1. GaF2(H2O)-OGa(OH)2(H2O) + HF + H3O⁺ in water, first intermediate of Ga-O bond cleavage (cluster model of Ga2O3), 3 further explicit waters, etchant at 1 mol/L, its parts already together, a path on which the metal first binds the new group; at this point: with the bond whole and a new group other than water on the metal: B3LYP-D4/C-PCM Ga–O distance to the leaving group 1.973 Å
2. gas-phase dissociation Pt(vtms)(CO)2⁻ → Pt(vtms)(CO)⁻ + CO, vtms: vinyltrimethylsilane: ωB97M-V//ωB97X-D3(BJ) (remark: not checked against measurements) E_diss at 0 K 0.88 eV
3. ordered Mg0.75Cd0.25Te [P-43m, cubic], interstitial Ti, alloy with an ordered atomic arrangement: r2SCAN+rVV10 with HSE06 band edges (remark: a lower state may be missing; spin-orbit coupling matters here, and is left out; less sure for a partly filled d or f shell; the host's gap may be too narrow) (+2/+1) defect level above the top of the valence band 1.27 eV, (+2/+1) defect level below the bottom of the conduction band 1.48 eV, (+1/0) defect level above the top of the valence band 2.73 eV, donor ionization energy (+1/0) 0.02 eV
4. a-GaZnO (Ga:Zn = 1:5), Zn atom (bonded to 5 O; to 4 O without the defect; 2.49 Å from the defect) at interstitial H (charge +1; as a hydroxyl; nearest metals Zn at 2.5 Å, Zn at 2.5 Å, Ga at 2.7 Å, Zn at 2.9 Å and Zn at 3.3 Å): HSE06 on r2SCAN geometries (remark: such values missed their lab check; a learned potential made the glass) nuclear quadrupole coupling constant C_Q of ⁶⁷Zn -18.2 MHz
5. initially bare Al(111), then modified (added Cl: 14.5 per nm²), recoil ejection of Al2Cl6 from the surface, kick along the outward normal to the group Al2Cl6 as a whole, which has 1 Al-Cl bond to the surface and whose Al lies 1.21 Å below the highest atom, 0.83 nm² cell at 0 K, one trajectory after a recoil of 4.544 eV, the departing fragment being the kicked atoms with any ligands that hung on them, less any that have broken away: r2SCAN molecular dynamics (remark: the fragment may still share charge with the slab where its flight was stopped) perpendicular kinetic energy of the ejecting fragment, t = 268.88 fs 1.63 eV, perpendicular kinetic energy of the ejecting fragment, t = 315.63 fs 1.39 eV, perpendicular kinetic energy of the ejecting fragment, t = 366.27 fs 1.24 eV
6. wurtzite gallium(III) nitride [P63mc, hexagonal], S–vacancy complex (S_N–V_N), charge +1, spin 1/2, about C1 symmetry, nucleus: N with 4 Ga at 1.93 to 1.95 Å, 1.93 Å from the atom with the most spin: r2SCAN on HSE06 geometries (remark: in a test radical the isotropic part was over 25% off the all-electron value) a_iso(¹⁴N) 25.9 MHz, dipolar hyperfine coupling T of ¹⁴N (A∥ = A_iso + 2T) 3.01 MHz
7. Ru2Al3 [I4/mmm], Nb migration by the vacancy mechanism, on Al's site, paired with a vacancy of Al: r2SCAN (remark: this method missed its lab check; a lower, disordered structure isn't counted; an upper bound) Q at fixed vacancy concentration 1.28 eV
8. vanadium mononitride [P-6m2, hexagonal], vacancy-mediated Si diffusion, occupying the V lattice site, associated with a missing V atom: optB86b-vdW on r2SCAN geometries (remark: not checked against measurements; a structure wasn't relaxed in its final electronic state) impurity–vacancy binding energy (positive if attractive) 0.77 eV
9. equilibrium in water between reactants [WO2(C2H3O2)(OH)2(H2O)]⁻ + C2H4O2 and products [WO2(C2H3O2)2(OH)(H2O)]⁻ + H2O, ligand, in any protonation state: acetate: DLPNO-CCSD(T)/CBS//B3LYP-D4 plus ωB97M-V/SMD solvation with no outer waters (remark: not checked against measurements, and ωB97M-V/SMD's mean absolute error on binding constants is 9.3 log units) log K at 25 °C -0.1
10. H interstitial in amorphous In-Ga-Sn-O (In:Ga:Sn = 4:1:1), structure 5, 155 atoms per cell: r2SCAN (remark: a learned potential made the glass; not checked against measurements; the RPA puts such levels lower in energy; the trap may ionise in a larger cell) (+1/-1) charge transition level below the conduction band minimum, between the most stable site of each charge state -1.27 eV
11. amorphous SiO2 with 1.4 free OH per nm², etch step (*O)SiF3 + HF(g) + NH3(g) → *OH + NH3(g) + SiF4(g) (HF breaking the last Si-O back bond, with NH3 as the proton's relay; once the site has reacted with 2 HF), at the Si that starts bonded to F at 1.56, F at 1.57, F at 1.58 and O at 1.59 Å, whose 1.59 Å bond breaks, 1.45 nm² cell: r2SCAN+rVV10 (remark: not checked against measurements; one patch of a glass that a learned potential made; one site of one small amorphous model; the product is barely a minimum; the surface is metastable, as it has a lower form) reaction energy ΔE_r (free reactants to adsorbed products, desorption excluded) -1.19 eV, ΔE for desorbing both volatile reaction products 1.23 eV
12. initially bare Au(100), after adsorbing 23.8 F per nm², reaction F(g) → F(surface), 1.34 nm² cell: RPBE//r2SCAN+rVV10 (remark: r2SCAN+rVV10 missed its lab check; a rebuilt layer, which a real surface needn't reach) average reaction energy from zero to this coverage -2.33 eV
13. amorphous Ga-Zn oxide (Ga:Zn = 1:1), O atom (bonded to 2 Ga and 1 Zn; 3.22 Å from the defect) at interstitial H (charge -1; as a hydroxyl; nearest metals Zn at 2.5 Å, Zn at 2.6 Å, Zn at 3.0 Å, Ga at 3.0 Å and Zn at 3.2 Å): r2SCAN (remark: not checked against measurements; a learned potential made the glass; metals trap two of the electrons; without the cell's charged background, about 0.2 eV higher per unit of positive charge; with the core hole its sign may differ) O 1s XPS binding energy shift (initial-state approximation) referenced to the mean of all O sites in the defect-free film -0.05 eV, O 1s BE shift (initial state only, same atom, defective minus pristine) -0.01 eV
14. HfO2(-111) (monoclinic, hydroxylated, 2.3 terminal OH + 2.3 bridging OH + 2.3 H2O per nm²), surface Hf atom (bonded to 6 O, and to Cl of the adsorbate; 2.0 Å below the adsorbate-free surface's top heavy atom) beside intact adsorbed SiMe3Cl, areal coverage of 0.76 per square nanometer: HSE06 ΔSCF on r2SCAN+rVV10 geometries (remark: its lab check passed, but had no case like this; its calibration, in a metal, may not carry over; less sure for a transition metal in a compound) Hf 4f7/2 BE (vs. E_vac of the adsorbate-free surface, one-point calibration to experiment) 21.18 eV
15. an extra Bi atom in amorphous La2O3, charge +3, Fermi level at mid-gap, mean over cells' lowest sites: DD-PBE0 on r2SCAN geometries (remark: not checked against measurements; a learned potential made the glass; the glass settled further in some cells; this method may prefer other sites) solution energy relative to an isolated Bi atom -2.13 eV
16. a-InGaO (In:Ga = 1:5), O atom (bonded to 3 Ga at 1.84 to 2.25 Å), quenched structure 6, no defects: LAK on r2SCAN geometries (remark: such values missed their lab check; a learned potential made the glass) electric quadrupole coupling constant C_Q of the O-17 nucleus 5.11 MHz